A pair made of aluminum-site boron and a vacant aluminum site (B_Al–Va_Al) in 2H-AlN (charge -1, spin 1, about C1 symmetry, nucleus: Al with 4 N at 1.87 to 1.93 Å, 3.02 Å from the atom with the most spin) was studied in DD-PBE0 on HSE06 geometries, where its quadrupole coupling constant C_Q(²⁷Al) equals 5.37 MHz and its site spin magnetisation (Voronoi-cell integration) equals 0.001 electrons.
A pair made of aluminum-site hafnium and aluminum-site zirconium (Hf_Al–Zr_Al) in alpha-Al2O3 (R-3c, #167) (charge -1, spin 1/2, about C1 symmetry, nucleus: Al with 6 O at 1.82 to 1.99 Å, 3.23 Å from the atom with the most spin) was studied in PBEsol on HSE06 geometries, where its quadrupole coupling constant C_Q(²⁷Al) equals -4.25 MHz and its site spin magnetisation (Voronoi-cell integration) equals 0.008 electrons.